crystal	symmetry	theory	result
HfTiV2Ge2	I4mm	DFT-r2SCAN	unscreened plasma frequency 3.24 eV; r.m.s. Fermi speed 4.04 ×10⁵ m/s; ρ0λ product 19.6 ×10⁻¹⁶ Ω m²; ħω_p,min 2.09 eV; ωp,max 3.68 eV; product of resistivity and electron mean free path along the most favourable axis 15.6 ×10⁻¹⁶ Ω m²
CaLaP	I4/mmm	r2SCAN+rVV10	unscreened plasma frequency 2.06 eV; r.m.s. Fermi speed 2.23 ×10⁵ m/s; ρ0λ product 33.2 ×10⁻¹⁶ Ω m²; ħω_p,min 0.41 eV; ωp,max 2.50 eV; product of resistivity and electron mean free path along the most favourable axis 22.9 ×10⁻¹⁶ Ω m²
La21Fe8Sn7C12	Fm-3m	DFT-r2SCAN	unscreened plasma frequency 0.93 eV; r.m.s. Fermi speed 1.55 ×10⁵ m/s; ρ0λ product 94.3 ×10⁻¹⁶ Ω m²
ScMgSb	P4/nmm	DFT-r2SCAN	unscreened plasma frequency 2.79 eV; r.m.s. Fermi speed 3.72 ×10⁵ m/s; ρ0λ product 25.8 ×10⁻¹⁶ Ω m²; ħω_p,min 1.85 eV; ωp,max 3.16 eV; product of resistivity and electron mean free path along the most favourable axis 21.4 ×10⁻¹⁶ Ω m²
SrRuAl4	Pmma	DFT-r2SCAN	unscreened plasma frequency 4.06 eV; r.m.s. Fermi speed 5.32 ×10⁵ m/s; ρ0λ product 17.1 ×10⁻¹⁶ Ω m²; ħω_p,min 2.28 eV; ωp,max 5.04 eV; product of resistivity and electron mean free path along the most favourable axis 11.4 ×10⁻¹⁶ Ω m²
PtCu5Au2	I4/mmm	DFT-r2SCAN	unscreened plasma frequency 6.76 eV; r.m.s. Fermi speed 9.42 ×10⁵ m/s; ρ0λ product 10.4 ×10⁻¹⁶ Ω m²; ħω_p,min 6.53 eV; ωp,max 7.20 eV; product of resistivity and electron mean free path along the most favourable axis 9.11 ×10⁻¹⁶ Ω m²
HfVW	Imma	DFT-r2SCAN	unscreened plasma frequency 4.01 eV; r.m.s. Fermi speed 2.77 ×10⁵ m/s; ρ0λ product 9.59 ×10⁻¹⁶ Ω m²; ħω_p,min 3.53 eV; ωp,max 4.82 eV; product of resistivity and electron mean free path along the most favourable axis 7.22 ×10⁻¹⁶ Ω m²
Nb4CoNi	I422	DFT-r2SCAN	unscreened plasma frequency 3.37 eV; r.m.s. Fermi speed 2.60 ×10⁵ m/s; ρ0λ product 12.2 ×10⁻¹⁶ Ω m²; ħω_p,min 3.34 eV; ωp,max 3.43 eV; product of resistivity and electron mean free path along the most favourable axis 12.1 ×10⁻¹⁶ Ω m²
Y2NiIr	Amm2	DFT-r2SCAN	unscreened plasma frequency 3.87 eV; r.m.s. Fermi speed 4.55 ×10⁵ m/s; ρ0λ product 15.7 ×10⁻¹⁶ Ω m²; ħω_p,min 3.05 eV; ωp,max 4.45 eV; product of resistivity and electron mean free path along the most favourable axis 12.3 ×10⁻¹⁶ Ω m²
La3Pt8Al	R3m	DFT-r2SCAN	unscreened plasma frequency 2.95 eV; r.m.s. Fermi speed 3.20 ×10⁵ m/s; ρ0λ product 19.8 ×10⁻¹⁶ Ω m²; ħω_p,min 2.80 eV; ωp,max 3.03 eV; product of resistivity and electron mean free path along the most favourable axis 18.5 ×10⁻¹⁶ Ω m²
LaNi2Ga4	Pnma	DFT-r2SCAN	unscreened plasma frequency 3.59 eV; r.m.s. Fermi speed 4.78 ×10⁵ m/s; ρ0λ product 19.1 ×10⁻¹⁶ Ω m²; ħω_p,min 2.60 eV; ωp,max 4.98 eV; product of resistivity and electron mean free path along the most favourable axis 10.5 ×10⁻¹⁶ Ω m²
TiRh	Cmcm	DFT-r2SCAN	unscreened plasma frequency 2.42 eV; r.m.s. Fermi speed 2.63 ×10⁵ m/s; ρ0λ product 24.6 ×10⁻¹⁶ Ω m²; ħω_p,min 1.25 eV; ωp,max 3.04 eV; product of resistivity and electron mean free path along the most favourable axis 15.3 ×10⁻¹⁶ Ω m²
HfTi4Ir	C2/m	DFT-r2SCAN	unscreened plasma frequency 3.11 eV; r.m.s. Fermi speed 2.87 ×10⁵ m/s; ρ0λ product 16.1 ×10⁻¹⁶ Ω m²; ħω_p,min 2.65 eV; ωp,max 3.41 eV; product of resistivity and electron mean free path along the most favourable axis 13.6 ×10⁻¹⁶ Ω m²
Sr2Pt4Ge3As	P-4m2	DFT-r2SCAN	unscreened plasma frequency 4.54 eV; r.m.s. Fermi speed 6.12 ×10⁵ m/s; ρ0λ product 15.3 ×10⁻¹⁶ Ω m²; ħω_p,min 2.50 eV; ωp,max 5.28 eV; product of resistivity and electron mean free path along the most favourable axis 11.0 ×10⁻¹⁶ Ω m²
YCu2In	Pmma	DFT-r2SCAN	unscreened plasma frequency 3.75 eV; r.m.s. Fermi speed 4.18 ×10⁵ m/s; ρ0λ product 16.0 ×10⁻¹⁶ Ω m²; ħω_p,min 3.08 eV; ωp,max 4.26 eV; product of resistivity and electron mean free path along the most favourable axis 12.1 ×10⁻¹⁶ Ω m²
La5PdAu2	Pbam	DFT-r2SCAN	unscreened plasma frequency 2.35 eV; r.m.s. Fermi speed 2.47 ×10⁵ m/s; ρ0λ product 24.0 ×10⁻¹⁶ Ω m²; ħω_p,min 2.04 eV; ωp,max 2.65 eV; product of resistivity and electron mean free path along the most favourable axis 19.1 ×10⁻¹⁶ Ω m²
YRh2Zn3	Cmcm	DFT-r2SCAN	unscreened plasma frequency 4.27 eV; r.m.s. Fermi speed 5.31 ×10⁵ m/s; ρ0λ product 15.6 ×10⁻¹⁶ Ω m²; ħω_p,min 3.04 eV; ωp,max 4.82 eV; product of resistivity and electron mean free path along the most favourable axis 12.7 ×10⁻¹⁶ Ω m²
CoNiAl2	P4/mmm	DFT-r2SCAN	unscreened plasma frequency 6.12 eV; r.m.s. Fermi speed 7.12 ×10⁵ m/s; ρ0λ product 9.69 ×10⁻¹⁶ Ω m²; ħω_p,min 5.56 eV; ωp,max 6.37 eV; product of resistivity and electron mean free path along the most favourable axis 8.87 ×10⁻¹⁶ Ω m²
La2NiPd3Al4	P-4m2	DFT-r2SCAN	unscreened plasma frequency 4.10 eV; r.m.s. Fermi speed 4.24 ×10⁵ m/s; ρ0λ product 13.4 ×10⁻¹⁶ Ω m²; ħω_p,min 2.69 eV; ωp,max 4.65 eV; product of resistivity and electron mean free path along the most favourable axis 10.3 ×10⁻¹⁶ Ω m²
Sc2NiIr	P4/mmm	DFT-r2SCAN	unscreened plasma frequency 5.17 eV; r.m.s. Fermi speed 5.65 ×10⁵ m/s; ρ0λ product 11.0 ×10⁻¹⁶ Ω m²; ħω_p,min 4.44 eV; ωp,max 6.37 eV; product of resistivity and electron mean free path along the most favourable axis 7.99 ×10⁻¹⁶ Ω m²
Nb3Au2	I4/mmm	DFT-r2SCAN	unscreened plasma frequency 5.72 eV; r.m.s. Fermi speed 6.30 ×10⁵ m/s; ρ0λ product 10.3 ×10⁻¹⁶ Ω m²; ħω_p,min 4.22 eV; ωp,max 6.35 eV; product of resistivity and electron mean free path along the most favourable axis 8.07 ×10⁻¹⁶ Ω m²
Hf3TiC2As2	P3m1	DFT-r2SCAN	unscreened plasma frequency 4.23 eV; r.m.s. Fermi speed 4.37 ×10⁵ m/s; ρ0λ product 12.7 ×10⁻¹⁶ Ω m²; ħω_p,min 2.25 eV; ωp,max 4.93 eV; product of resistivity and electron mean free path along the most favourable axis 9.48 ×10⁻¹⁶ Ω m²
Ta3VB8	P6/mmm	DFT-r2SCAN	unscreened plasma frequency 6.59 eV; r.m.s. Fermi speed 6.55 ×10⁵ m/s; ρ0λ product 7.87 ×10⁻¹⁶ Ω m²; ħω_p,min 6.10 eV; ωp,max 6.82 eV; product of resistivity and electron mean free path along the most favourable axis 7.26 ×10⁻¹⁶ Ω m²
HfZr4N	C2/c	DFT-r2SCAN	unscreened plasma frequency 2.10 eV; r.m.s. Fermi speed 2.41 ×10⁵ m/s; ρ0λ product 28.5 ×10⁻¹⁶ Ω m²; ħω_p,min 1.65 eV; ωp,max 2.46 eV; product of resistivity and electron mean free path along the most favourable axis 20.3 ×10⁻¹⁶ Ω m²
Ni9Cu2Ga	P4/mmm	DFT-r2SCAN	unscreened plasma frequency 4.99 eV; r.m.s. Fermi speed 3.77 ×10⁵ m/s; ρ0λ product 9.03 ×10⁻¹⁶ Ω m²; ħω_p,min 4.87 eV; ωp,max 5.04 eV; product of resistivity and electron mean free path along the most favourable axis 8.70 ×10⁻¹⁶ Ω m²
Zr2Ni2Si3	Cmcm	DFT-r2SCAN	unscreened plasma frequency 2.10 eV; r.m.s. Fermi speed 2.58 ×10⁵ m/s; ρ0λ product 33.7 ×10⁻¹⁶ Ω m²; ħω_p,min 1.50 eV; ωp,max 2.35 eV; product of resistivity and electron mean free path along the most favourable axis 26.9 ×10⁻¹⁶ Ω m²
Sr2Cu2Zn3	C2/m	DFT-r2SCAN	unscreened plasma frequency 4.82 eV; r.m.s. Fermi speed 6.11 ×10⁵ m/s; ρ0λ product 14.3 ×10⁻¹⁶ Ω m²; ħω_p,min 3.70 eV; ωp,max 5.53 eV; product of resistivity and electron mean free path along the most favourable axis 11.3 ×10⁻¹⁶ Ω m²
Dy6FeTe2	P-62m	r2SCAN+rVV10	unscreened plasma frequency 1.64 eV; r.m.s. Fermi speed 1.89 ×10⁵ m/s; ρ0λ product 41.3 ×10⁻¹⁶ Ω m²; ħω_p,min 1.24 eV; ωp,max 2.23 eV; product of resistivity and electron mean free path along the most favourable axis 23.0 ×10⁻¹⁶ Ω m²
V4MoMn5	P4/mmm	DFT-r2SCAN	unscreened plasma frequency 4.12 eV; r.m.s. Fermi speed 3.45 ×10⁵ m/s; ρ0λ product 11.2 ×10⁻¹⁶ Ω m²; ħω_p,min 3.61 eV; ωp,max 4.34 eV; product of resistivity and electron mean free path along the most favourable axis 9.93 ×10⁻¹⁶ Ω m²
BaMg4In	Cmcm	DFT-r2SCAN	unscreened plasma frequency 3.37 eV; r.m.s. Fermi speed 4.88 ×10⁵ m/s; ρ0λ product 22.9 ×10⁻¹⁶ Ω m²; ħω_p,min 2.79 eV; ωp,max 4.18 eV; product of resistivity and electron mean free path along the most favourable axis 16.2 ×10⁻¹⁶ Ω m²
La2RuPt3As4	P-4m2	DFT-r2SCAN	unscreened plasma frequency 2.74 eV; r.m.s. Fermi speed 4.55 ×10⁵ m/s; ρ0λ product 34.9 ×10⁻¹⁶ Ω m²; ħω_p,min 2.37 eV; ωp,max 2.91 eV; product of resistivity and electron mean free path along the most favourable axis 30.6 ×10⁻¹⁶ Ω m²
Mn4Ni4GeSi3	Pm	DFT-r2SCAN	unscreened plasma frequency 2.99 eV; r.m.s. Fermi speed 3.72 ×10⁵ m/s; ρ0λ product 25.9 ×10⁻¹⁶ Ω m²; ħω_p,min 2.93 eV; ωp,max 3.10 eV; product of resistivity and electron mean free path along the most favourable axis 24.3 ×10⁻¹⁶ Ω m²